Simulation summary

[PBE+U] BaGdSi4N7 (P63mc): net magnetization = 0.5 Bohr magnetons per atom
[DFT-LDA] Bi3Sb (Pm) (remark: without LO-TO splitting): top zone-centre optical mode = 121 cm-1
[MACE-MPA-0 (machine-learned potential)] Ni2Co3Si10 (C2/m, no. 12), -3% uniaxial strain along [010]: ΔE vs. the undeformed cell = 6.926 meV per atom, stress along the uniaxial loading direction (positive for tension) = -5.363 GPa
[GGA-PBE] W2CSi (R-3m, no. 166): atomic volume = 13 Å³/atom
[GGA-PBEsol] CdMgTe2 (R3m, no. 160), -3% biaxial strain in the (0001) plane: atomic volume = 33 Å³/atom
[SevenNet-0 (machine-learned potential)] Zn2CdMg3O6 (Pm, no. 6): atomic volume = 13 Å³/atom
[GGA-PBEsol] GaTlTeSe (P4/mbm, no. 127): mass density = 7.264 g/cm^3, mean nearest-neighbor separation = 2.678 Å, a-axis lattice constant = 8.166 Å, cell length c = 6.592 Å
[GGA-PBEsol] Ni2LaMgS6 (Fm-3m, no. 225): atomic volume = 18 Å³/atom